Computed values

| compound | space group | system | method | CBM depth below vacuum [eV] |
|---|---|---|---|---|
| CrPS$_3$Te | - | Zn at the Cr position (ZnCr) in a sheet, 1/6 substitution | DFT-PBEsol | 5.38 |
| MgCd$_3$SSe$_3$(010) surface | Cm, no. 8 | 4.2 Å thick film | TASK | 2.53 |